Computed values

CsAuTe2Se (space group C2/c) was studied in PET-OMat-S (machine-learned potential), where its volume equals 40.2 Å³/atom.

Within hybrid DFT (HSE06), HfFe4Pd (space group F-43m) (under +4.5% shear between [110] and [001]) is found to have a calculated band gap of 0.00 eV.

VAg2 (space group Cmcm) was studied in DFT-LDA (remark: not the ground state; doubtful: it includes the strain energy of another functional's geometry), where its formation energy equals 0.40 eV/atom.

LiCrSe2 (space group R3m) was studied in hybrid DFT (HSE06), where its electron effective mass equals 0.57 m_e.

Ti3VC2As2 (space group P3m1) (using the Ti3VC2Sb2 cell parameters) was studied in DFT (PBEsol), where its density of states within about 0.2 eV of the Fermi level equals 0.488 states/eV per atom.

Zn5S3Se2 (space group I-4m2) was studied in DFT (r2SCAN), where its formation energy equals -0.93 eV/atom.

Al6CuNi5 (space group Immm) was studied in DFT (PBEsol), where its volume equals 13.9 Å³/atom.

Pb4HgSTe4 (space group R3m) was studied in PET-OMAD-S (machine-learned potential) (remark: without LO-TO splitting), where its highest zone-center phonon equals 180 cm-1.